Calculated properties

| crystal | space group | functional | remark | result |
|---|---|---|---|---|
| orthorhombic BaMnSe3Zn | Cmcm | r²SCAN+rVV10 | - | ω_max 243 cm^-1; ω_LO,max at Γ 242 cm^-1; mean vibrational frequency 123 cm^-1; Debye temperature from the mean lattice vibrational frequency 235 K; widest phononic band gap 0 cm^-1; energy of zero-point lattice vibrations 22.8 meV/atom |
| tetragonal Au2Se2Sr | I41/amd | r²SCAN+rVV10 | - | ω_max 257 cm^-1; ω_LO,max at Γ 257 cm^-1 |
| rhombohedral As2K4Pt | R-3m | r²SCAN+rVV10 | may be too low, without LO-TO splitting | ω_max 277 cm^-1 |
| Fe5SiB2 | I4/mcm | r²SCAN | - | ω_max 639 cm^-1; mean vibrational frequency 320 cm^-1; Debye temperature from the mean lattice vibrational frequency 613 K; widest phononic band gap 77 cm^-1; energy of zero-point lattice vibrations 59.4 meV/atom; isochoric specific heat capacity (298 K) 0.490 kJ/(kg K) |